Computed values

a-SiO₂ with an OH site density of 4.1 sites/nm², reaction O-H* + TiI4 → O-TiI3* + HI at a full inhibitor layer of (dimethylamino)trimethylsilane (bound by SiMe3(NMe2) + H* → SiC3H9* + C2H7N; 2.8 per nm²), less one molecule per cell,, 1.45 nm² surface unit cell / r2SCAN+rVV10 (remark: not checked against measurements; one patch of a glass that a learned potential made; the slab has a lower form) / apparent activation energy relative to the separated reactants: 0.34 eV / reaction barrier from the adsorbed state: 0.90 eV / transition-state destabilization by the inhibitor (positive if raised), inhibited minus uninhibited surface at their respective best sites: 0.69 eV / reaction energy from the separated reactants to the adsorbed products: 0.03 eV / ΔEr for non-interacting reactants going to non-interacting products: 0.19 eV
a-HfO₂ with an OH site density of 6.7 sites/nm², reaction [C6H6N]* + ZrCl4 → Cl* + [C6H6N]ZrCl3 at a full inhibitor layer of aniline (bound by aniline + OH* → C6H6N* + H2O; 4.2 per nm²), less one molecule per cell,, at a gas pressure of 10 Pa, in a 1.19 nm² simulation cell / transition-state theory on optB88-vdW//r2SCAN+rVV10 (remark: not checked against measurements; from a constrained structure, not a true saddle; one patch of a glass that a learned potential made; the constraint may raise the top; the products lie above the transition state; with estimated vibrations) / log k (base 10, k in s⁻¹) for the surface reaction from the adsorbed state at 250 °C: 0.7
amorphous TiO₂ substrate (OH coverage 4.1 nm⁻²) on which Mo(C₆H₆)₂ has reacted to give surface-bound Mo(C₆H₆) and free C₆H₆, reaction Mo(C6H6)* + H2 → Mo(H2)* + C6H6 (with the co-reactant's H-H bond parted), at a gas pressure of 10 Pa, in a 1.46 nm² simulation cell / transition-state theory on HSE06-D3(BJ)//r2SCAN+rVV10 (remark: not checked against measurements; a lower path may exist; a spin crossing wasn't calculated; one patch of a glass that a learned potential made; the precursor's own reaction is doubtful) / Arrhenius activation energy at 250 °C, relative to the adsorbed state: 1.21 eV / log k (base 10, k in s⁻¹) for the surface reaction from the adsorbed state at 250 °C: 1.3 / log10 γ (γ = reaction probability per collision) at 250 °C: -12.3
a-Al₂O₃ with an OH site density of 7.2 sites/nm², GaCl3 adsorbed on a full inhibitor layer of aniline (bound by aniline + OH* → C6H6N* + H2O; 4.5 per nm²), 1.11 nm² surface unit cell / r2SCAN+rVV10 (remark: not checked against measurements; one patch of a glass that a learned potential made; the slab has a lower form) / molecular adsorption energy (negative if bound): -0.65 eV
TiN(111) covered by a complete O layer continuing the N sublattice, with H on one third of the O atoms, reaction O-H* + Ru(cymene)(chd) → O-Ru(cymene)(chd·H)* (Ru(cymene)(chd) = (1,3-cyclohexadiene)(p-cymene)ruthenium), 0.93 nm² surface unit cell / r2SCAN+rVV10 (remark: not checked against measurements) / reaction energy from the separated reactants to the adsorbed products: -0.82 eV
bare β-Mo2N(001), reaction MoO2Cl2 → MoO2Cl* + Cl*, 1.44 nm² cell / r2SCAN+rVV10 (remark: this method missed its lab check on barriers; its electronic state is in doubt; r2SCAN+rVV10's magnetism here may be an artefact; the slab has a lower form) / reaction barrier from the adsorbed state: 0.38 eV / apparent activation energy relative to the separated reactants: -5.41 eV
clean (111) facet of Cu, reaction [C3H4F3S]* + HfCl4 → Cl* + [C3H4F3S]HfCl3 at a full inhibitor layer of CF3C2H4SH (bound by CF3C2H4SH → C3H4SF3* + ½ H2; 6.1 per nm²), 1.48 nm² surface unit cell / optB88-vdW//r2SCAN+rVV10 (remark: not checked against measurements; a higher saddle may lie on the way; a surface atom is drawn up, over an unknown barrier; an inhibitor lifts off the surface, over an unknown barrier; from a constrained structure, not a true saddle; the products lie above the transition state) / apparent activation energy relative to the separated reactants: 1.60 eV
wz-CoO(0001) with 5.7 bridging OH nm⁻², as a model of the native oxide on cobalt, reaction MoO2Cl2 → MoO2Cl* + Cl* at a full inhibitor layer of 3-hexyne (bound by hexyne + H* → C6H11*; 2.8 per nm²), less one molecule per cell,, at a gas pressure of 10 Pa, in a 1.40 nm² simulation cell / transition-state theory on rev-vdW-DF2//r2SCAN+rVV10 (remark: not checked against measurements; a lower path may exist; a surface atom is drawn up, over an unknown barrier; from a constrained structure, not a true saddle; the rate leaves out the wait in a deeper state, so may be far too fast; the reference layer relaxed to a lower form; the top may be a constrained point on the way into the layer; this method nearly closes the oxide's gap; with estimated vibrations) / log k (base 10, k in s⁻¹) for the surface reaction from the adsorbed state at 400 °C: -0.6